DFT (r2SCAN) predicts that tetragonal CdRh₂Y₂ [No. 127] has a net spin moment of 0.00 μ_B/atom.

r2SCAN+rVV10 predicts that trigonal RhCuRb₂Cl₆ [No. 164] has a net spin moment of 0.00 μ_B/atom.

r2SCAN+rVV10 predicts that tetragonal ZrO₂ has a net spin moment of 0.00 μ_B/atom.

DFT (r2SCAN) predicts that monoclinic AcNaGeS₄ [No. 4] has a net spin moment of 0.00 μ_B/atom.

DFT (r2SCAN) predicts that orthorhombic Rh₂NiLaB₂ [No. 65] has a net spin moment of 0.00 μ_B/atom.

DFT (r2SCAN) predicts that monoclinic SnCrKS₄ [No. 10] has a net spin moment of 0.00 μ_B/atom.

HSE06+D3 predicts that orthorhombic CdNaAs [No. 62] has a net spin moment of 0.00 μ_B/atom.

DFT (r2SCAN) gives tetragonal Ir₃TiZr₄Sc₂ [No. 127] a net spin moment of 0.00 μ_B/atom.